Simulation summary

With rev-vdW-DF2, we obtain for an interstitial O atom beneath the IrSi(011) surface with Si termination (axes b < a < c, the most weakly bound atom of an adsorbed layer of 5.1 O atoms/nm² (4 per cell), with the others left on the surface, most stable site up to 2.15 Å deep) (remark: this method missed its lab check on pure metals; the layer reconstructs the surface, and other reconstructions may be lower; a whole plane shifted sideways, so it may depend on the slab's size; metastable, as a structure with another adatom moved lies lower; reference state: metastable, as a structure with a displaced host atom lies lower) an energy relative to the adsorbed state O* of 1.02 eV.
Calculations on subsurface O_i beneath Al/Rh-terminated RhAl(110) (5.3 O/nm² adlayer (4 per cell), weakest-bound atom placed in its most stable position at most 2.15 Å beneath the surface, all others adsorbed) with BEEF-vdW on rescaled rev-vdW-DF2 geometries (remark: the same calculation in rev-vdW-DF2 missed its lab check on pure metals) yield an energy relative to the adsorbed state O* of 2.20 eV.
With RPBE on rescaled rev-vdW-DF2 geometries, we obtain for an interstitial O atom beneath the Al3Ti(110) surface with Al termination (weakest-bound of 4 O_ads per cell (5.7 nm⁻²) taken to its lowest-energy site with depth between 2.15 and 4.3 Å, the rest remaining O_ads) (remark: the same calculation in rev-vdW-DF2 missed its lab check on pure metals; reference state: metastable, as a structure with another adatom moved lies lower) an energy relative to the adsorbed state O* of 1.60 eV.
Calculations on subsurface interstitial O under the Ni-terminated δ-Ni2Si(100) surface (axes b < a < c, the most weakly bound atom of an adsorbed layer of 9.6 O atoms/nm² (5 per cell), with the others left on the surface, most stable site up to 2.15 Å deep) with RPBE on rescaled rev-vdW-DF2 geometries (remark: the same calculation in rev-vdW-DF2 missed its lab check on pure metals; a host atom moved far off its site; metastable, as a structure with a displaced host atom lies lower; reference state: metastable, as a structure with another adatom moved lies lower) yield an energy relative to the adsorbed state O* of 0.84 eV.